At the r²SCAN with HSE06 band edges level, Y vacancy in YZnPO (R-3m) shows a (0/-) thermodynamic transition level above the valence band edge of 0.02 eV, a (0/-) thermodynamic transition level below the conduction band edge of 2.02 eV, a (-/2-) thermodynamic transition level above the valence band edge of 0.09 eV, a (-/2-) thermodynamic transition level below the conduction band edge of 1.95 eV, a (2-/3-) thermodynamic transition level above the valence band edge of 0.21 eV and a (2-/3-) thermodynamic transition level below the conduction band edge of 1.83 eV.

According to DFT-HSE06, a H_i center in HfBa2O4 (I4/mmm) has a (+/-) thermodynamic transition level above the valence band edge of 3.31 eV and a (+/-) thermodynamic transition level below the conduction band edge of 1.54 eV.

According to DD-RSH-CAM, a Sn_In center in In2Zn3Se6 (R3) (on the 3a site, fractional coordinates 0, 0, 0.5) (remark: further charges may be stable) has a (+/0) thermodynamic transition level above the valence band edge of 1.99 eV, a (+/0) thermodynamic transition level below the conduction band edge of 0.32 eV, a (0/-) thermodynamic transition level above the valence band edge of 2.13 eV and a (0/-) thermodynamic transition level below the conduction band edge of 0.17 eV.

At the DFT-HSE06 level, P_Te–V_Te in zinc-blende ZnTe (remark: the host may rearrange around P_Te–v_Te(-1); P_Te–v_Te can rearrange into a lower defect) shows a (+/-) thermodynamic transition level above the valence band edge of 1.30 eV and a (+/-) thermodynamic transition level below the conduction band edge of 0.93 eV.

According to r²SCAN+rVV10 with HSE06 band edges, a Se_I center in Ba3S4I2 (C2/c) has a (+/0) thermodynamic transition level above the valence band edge of 0.73 eV, a (+/0) thermodynamic transition level below the conduction band edge of 2.52 eV, a (0/-) thermodynamic transition level above the valence band edge of 0.85 eV and a (0/-) thermodynamic transition level below the conduction band edge of 2.40 eV.

At the DD-RSH-CAM level, a V_Te center in monoclinic GaTe (4i site at (0.34, 0, 0.32)) shows a (2+/0) thermodynamic transition level above the valence band edge of 0.13 eV, a (2+/0) thermodynamic transition level below the conduction band edge of 1.75 eV, a (0/-) thermodynamic transition level above the valence band edge of 1.04 eV, a (0/-) thermodynamic transition level below the conduction band edge of 0.85 eV, a (-/2-) thermodynamic transition level above the valence band edge of 1.31 eV and a (-/2-) thermodynamic transition level below the conduction band edge of 0.57 eV.

At the DFT-HSE06 level, a Ba_Rb center in YRbS2 (R-3m) shows a (+/0) thermodynamic transition level above the valence band edge of 3.20 eV and a (+/0) thermodynamic transition level below the conduction band edge of 0.07 eV.

At the DFT-r2SCAN level, Si_Hf–Ti_Hf in ferroelectric orthorhombic HfO2 (remark: the host may rearrange around Si_Hf–Ti_Hf(+2)) shows a (2+/+) thermodynamic transition level above the valence band edge of 0.00 eV.

In the lab, SiC (4H, P63mc) shows a defect level below the conduction band of 93 meV, or 0.093 eV (for P, 300 K, donor, cubic site). In the lab, SiC (6H, P63mc) shows a defect level below the conduction band of 73.5 meV (for P, donor, one of three levels). At the DFT-HSE06 level, a P_Si center in 27R-SiC (R3m) (on the 3a site, fractional coordinates 0, 0, 0.3) shows a (+/0) thermodynamic transition level above the valence band edge of 2.86 eV and a (+/0) thermodynamic transition level below the conduction band edge of 0.06 eV.

At the DFT-HSE06 level, Mo on Tc's site in scheelite-type KTcO4 (I41/a) (remark: further charges may be stable) shows a (+/0) thermodynamic transition level above the valence band edge of 2.04 eV, a (+/0) thermodynamic transition level below the conduction band edge of 2.73 eV, a (0/-) thermodynamic transition level above the valence band edge of 2.05 eV and a (0/-) thermodynamic transition level below the conduction band edge of 2.72 eV.

At the DFT-HSE06 level, a V_Si center in BaSi6N8 (Imm2) (Wyckoff position 4d (0, 0.37, 0.48)) shows a (4+/2+) thermodynamic transition level above the valence band edge of 0.43 eV, a (4+/2+) thermodynamic transition level below the conduction band edge of 4.08 eV, a (2+/+) thermodynamic transition level above the valence band edge of 0.78 eV, a (2+/+) thermodynamic transition level below the conduction band edge of 3.73 eV, a (-/2-) thermodynamic transition level above the valence band edge of 1.78 eV and a (-/2-) thermodynamic transition level below the conduction band edge of 2.73 eV.

According to DFT-HSE06, a P_Si center in β-WSi2 has a (+/0) thermodynamic transition level above the valence band edge of 0.44 eV and a (+/0) thermodynamic transition level below the conduction band edge of 0.00 eV.

According to DD-RSH-CAM, an In_Cd center in Cd2MgS3 (Imm2) (remark: further charges may be stable) has a (+/0) thermodynamic transition level above the valence band edge of 3.46 eV and a (+/0) thermodynamic transition level below the conduction band edge of 0.05 eV.

At the DFT-HSE06 level, In on Cd's site in Cd4ZnS5 (R3m) (site 3a at 0 0 0.4) shows a (+/0) thermodynamic transition level above the valence band edge of 2.17 eV and a (+/0) thermodynamic transition level below the conduction band edge of 0.03 eV.

According to r²SCAN with HSE06 band edges, Tm on Ga's site in Ga7BN8 (Cm) (site 4b at 0.34 0.24 0.17) (remark: further charges may be stable; 4f levels left out) has a (2+/0) thermodynamic transition level above the valence band edge of 0.27 eV and a (2+/0) thermodynamic transition level below the conduction band edge of 3.13 eV.

According to r²SCAN with HSE06 band edges, Cl on S's site in K2Ag4S3 (C2/m) (site 4i at 0.35 0 0.46) has a (+/0) thermodynamic transition level above the valence band edge of 0.86 eV and a (+/0) thermodynamic transition level below the conduction band edge of 0.02 eV.